Simulation summary

According to DFT-r2SCAN, tetragonal Ba<sub>2</sub>SrHf<sub>3</sub>O<sub>9</sub> (space group P4/mmm, No. 123) (remark: doubtful: it includes the strain energy of another functional's geometry) has a formation enthalpy of -3.72 eV per atom.